{"formula": "CaTe", "sg": "Pm-3m", "case": "(100) surface", "xc": "r2SCAN", "IP [eV]": 5.80}
{"formula": "rubidium zinc oxide Rb2Zn3O4", "sg": "C2/c, no. 15", "case": "(110)-oriented surface", "xc": "r2SCAN", "IP [eV]": 2.84}
{"formula": "magnesium titanium nitride MgTiN2", "sg": "I4_1/amd, no. 141", "case": "(100)-oriented surface", "xc": "r2SCAN", "IP [eV]": 4.22}
{"formula": "GaCrO3", "sg": "R-3", "case": "(0001) surface", "xc": "r2SCAN", "IP [eV]": 5.34}
{"formula": "lead tin oxide PbSnO3", "sg": "R-3, no. 148", "case": "(0001)-oriented surface", "xc": "r²SCAN+rVV10", "IP [eV]": 5.32}
{"formula": "Sc2O2S(10-10) surface", "sg": "P6_3/mmc, no. 194", "xc": "r²SCAN+rVV10", "IP [eV]": 6.01}
{"formula": "Sb2TeS2", "sg": "R-3m", "case": "(0001) surface", "xc": "r²SCAN+rVV10", "IP [eV]": 6.04}
{"formula": "zinc hafnium oxide ZnHfO3", "sg": "R-3, no. 148", "case": "(0001)-oriented surface", "xc": "r2SCAN", "IP [eV]": 6.70}
{"formula": "barium bismuth phosphide Ba6BiP3", "sg": "Pmn2_1, no. 31", "case": "(010)-oriented surface", "xc": "r²SCAN+rVV10", "IP [eV]": 2.17}
{"formula": "lanthanum magnesium oxide La2MgO4", "sg": "Cmce, no. 64", "case": "(100)-oriented surface", "xc": "r2SCAN", "IP [eV]": 5.50}
{"formula": "potassium palladium selenide KPd2Se3", "sg": "R-3m, no. 166", "case": "(0001)-oriented surface", "xc": "r2SCAN", "IP [eV]": 3.73}
{"formula": "MgCdZn2O4", "sg": "Pmn21", "case": "(110) surface", "xc": "r2SCAN", "IP [eV]": 5.95}
{"formula": "Gd3CuO6", "sg": "P-1", "case": "(1-10) surface", "xc": "r²SCAN+U", "IP [eV]": 5.90}
{"formula": "MgMnB2O5(10-2) surface", "sg": "P-1, no. 2", "xc": "r²SCAN+U", "IP [eV]": 5.47}
{"formula": "LaMoO4", "sg": "I41/a", "case": "(001) surface", "xc": "r2SCAN", "IP [eV]": 3.60}
{"formula": "DyO(NO3)", "sg": "Aem2, no. 39", "case": "(100)-oriented surface", "xc": "r2SCAN", "remark": "4f levels left out", "IP [eV]": 8.30}